Ca4MgSe5 (R-3m) | r2SCAN + SOC | valence spin splitting 0.00 meV | valence spin splitting coefficient α 0.00 eV Å | conduction spin splitting 0.00 meV | conduction spin splitting coefficient α 0.00 eV Å
AgZnGaTe3 (Cm) | r2SCAN + SOC | valence spin splitting 9 meV | valence spin splitting coefficient α 0.30 eV Å | conduction spin splitting 1 meV | conduction spin splitting coefficient α 0.36 eV Å
CuAu3Te2 (R-3m) | r2SCAN + SOC | valence spin splitting 0.00 meV | valence spin splitting coefficient α 0.00 eV Å | conduction spin splitting 0.00 meV | conduction spin splitting coefficient α 0.00 eV Å
SrGeSe3 (P2_1/c) | r2SCAN + SOC | valence spin splitting 0.00 meV | valence spin splitting coefficient α 0.00 eV Å | conduction spin splitting 0.00 meV | conduction spin splitting coefficient α 0.00 eV Å